Calculated properties

Within PBE0-D3(BJ) on a saddle from the learned potential OrbMol-v2, the gas-phase reaction HfCpCl3 + Si(OH)3(Si(OH)3) → Hf(Si(OH)3)Cl3 + Si(OH)3(cyclo[CHCHCHCHCH]) (second reactant: a molecular model of an oxygen vacancy, which is an Si-Si bond; surface modeled: silica) (remark: not checked against measurements; DFT didn't confirm this saddle) is found to have a TS electronic energy relative to the isolated reactants (singlet surface, step 1 of 2) of 147.5 kJ/mol and a TS electronic energy relative to the isolated reactants (singlet surface, step 2 of 2) of 140.1 kJ/mol.
the gas-phase protolysis WH2Cp2 + PH3 → WH(PH2)Cp2 + H2 was studied in PW6B95-D3(BJ) on a saddle from the learned potential OrbMol-v2 (remark: not checked against measurements; DFT didn't confirm this saddle), where its TS electronic energy relative to the isolated reactants (singlet surface, step 1 of 2) equals 340.0 kJ/mol and its TS electronic energy relative to the isolated reactants (singlet surface, step 2 of 2) equals 391.4 kJ/mol.
Within PBE0-D3(BJ) on a saddle from the learned potential OrbMol-v2, the gas-phase formation of Ir(CH3O)2F4 and HF from Ir(CH3O)F5 and CH3OH by protonolysis (remark: not checked against measurements; DFT didn't confirm this saddle; strong spin-orbit coupling is left out) is found to have a transition-state electronic energy relative to the separated reactants (quartet path, step 1 of 2) of -1.2 kJ/mol.
the vapor-phase oxidative addition (OA) step RhCl(CO)2 + Cl2 → RhCl3(CO)2 was studied in PW6B95-D3(BJ) on a saddle from the learned potential OrbMol-v2 (remark: not checked against measurements; DFT didn't confirm this saddle), where its singlet TS electronic energy with respect to the isolated reactants equals -23.3 kJ/mol.